Computed values

When SnHfSi2O8 (Imm2) is calculated with GGA-PBE, the D_calc is 6.394 g cm⁻³, the mean distance to the closest neighbouring atom is 1.822 Å, the unit-cell parameter a is 6.430 Å, the unit-cell edge length b is 6.502 Å, the c lattice constant is 5.980 Å and the mean interatomic distance between silicon and its 4 nearest neighbouring atoms is 1.786 Å.
When an orthorhombic TiGeSi(100) slab (Fdd2, #43) (film 6.1 angstroms in thickness) is calculated with GGA-PBEsol, the mean distance to the closest neighbouring atom is 2.513 Å, the slab thickness between the outermost nuclei is 5.112 Å and the smallest interatomic separation is 2.467 Å.
We ran GGA-PBEsol on a monoclinic TiZrN₂O(010) slab (Cc, #9) (film 5.4 angstroms in thickness) and found that its calculated E_g is 1.78 eV.
When the (10-10) surface of TiSe (P63/mmc) (8.7 Å film) is calculated with DFT-LDA, the density of states within about 0.2 eV of the Fermi energy is 1.213 states/eV per atom.
We ran SevenNet-0 (machine-learned potential) on a neutral missing F atom (4-fold site) in tetragonal Zr₂Ba₂N₃F₃ (P4̄m2, #115) (30-atom host supercell, chemical potentials taken from the elemental phases) and found that its formation energy is 5.55 eV.
We ran DFT-LDA on tetragonal NbTi₂N₃ (I4/mmm, #139) (remark: doubtful: it includes the strain energy of another functional's geometry) and found that its E_f is -2.16 eV atom⁻¹.
Measurements on AlV3 (Pm-3n) find a = 4.85 Å (A15). We ran GGA-PBE on A15 AlV₃ and found that its unit-cell parameter a is 4.817 Å.
When a trigonal MoW₂(101̄0) slab (P3̄m1, #164) (film 15.4 angstroms in thickness) is calculated with DFT-LDA (remark: doubtful: it includes the strain energy of another functional's geometry), the surface energy γ is 3.97 J/m^2.
When a monoclinic RbBSe₃(010) slab (P2₁/c, #14) (film 18.4 angstroms in thickness) is calculated with SevenNet-l3i5 (machine-learned potential), the surface energy γ is 0.06 J/m^2.
We ran r²SCAN on the (010) surface of InGa2AlP4 (Cm) (7.8 Å film) and found that its mean distance to the closest neighbouring atom is 2.348 Å, its slab thickness between the outermost nuclei is 6.519 Å and its smallest interatomic separation is 2.290 Å.
When the (010) surface of MgSb2 (P21/m) (10.1 Å film) is calculated with GGA-PBEsol, the mean distance to the closest neighbouring atom is 2.885 Å, the slab thickness between the outermost nuclei is 8.736 Å and the smallest interatomic separation is 2.852 Å.
We ran r2SCAN+rVV10 on a neutral Te antisite on the Se site (site 2 of 3) in trigonal Nb₂Se₃Te (P3m1, #156) (+1% biaxial (0001) strain, 24-atom supercell, elemental reference states) (remark: doubtful: it includes the strain energy of another functional's geometry) and found that its formation energy is 0.73 eV.
When a neutral Mg interstitial in Mg4TeSe3 (P-43m) (32-atom cell) is calculated with GGA-PBEsol, the calculated width of the largest electronic gap close to E_F is 1.363 eV and the calculated HOMO-LUMO gap is 0.627 eV.
We ran GGA-PBEsol on rhombohedral NaCsF₂ (R3̄m, #166) and found that its electron band mass is 0.43 m_e.
When a 2D sheet of tetragonal Fe₂SSe (P4mm, #99) (2-layer) is calculated with DFT-LDA (remark: doubtful), the workfunction is 4.57 eV.
We ran DFT-LDA on a 2D sheet of Ta₃Cl₈ and found that its workfunction is 4.33 eV.
We ran GGA-PBE on a neutral Ta vacancy in Ta2TiC3 (P-3m1) (24-atom cell) and found that its density of states within about 0.4 eV of the Fermi energy is 0.264 states/eV per atom.
When Zr2NiPtGe2 (P-4m2) is calculated with PBE0, the calculated E_g is 1.45 eV.
We ran GGA-PBEsol on an orthorhombic Rb₄PCl(100) slab (Pmn2₁, #31) (film 8.0 angstroms in thickness) and found that its mean distance to the closest neighbouring atom is 3.203 Å, its slab thickness between the outermost nuclei is 7.737 Å and its smallest interatomic separation is 3.129 Å.
We ran GGA-PBEsol on a neutral missing In atom in rhombohedral ScInO₃ (R32, #155) (40-site supercell) and found that its total magnetic moment per cell is 2.998 μ_B and its max. atomic spin moment m_s is 0.401 μ_B.
We ran DFT-LDA on a sheet of Mn2SeTe (P4mm) (2 layers) and found that its density of states within about 0.2 eV of the Fermi energy is 0.652 states/eV per atom, its DOS spin polarization near E_F is 47.34 % and its max. atomic spin moment m_s is 1.583 μ_B.
When orthorhombic FeMnSSe (Pmm2, #25) is calculated with DFT-LDA (remark: doubtful), the magnetic moment per atom is 0.35 μB per atom.
We ran PET-OMAD-S (machine-learned potential) on substitutional Zr on the Hf site in orthorhombic HfSiO₄ (Cmmm, #65) (on 1 of 4 sublattice sites) and found that its energy of substitution is 0.43 eV.
When cubic ScKRbCsH₆ (F4̄3m, #216) is calculated with GGA-PBEsol, the electron band mass is 0.78 m_e.